Calculated properties

compound & symmetry & case & functional & local moment on the solute [μB] & change in the total moment from the defect [μB] \\
\hline
hcp Co & P63/mmc & Ti on Co's site next to a vacancy of Co, in the lowest form on its migration path & GGA-PBEsol & -0.6 & -5.8 \\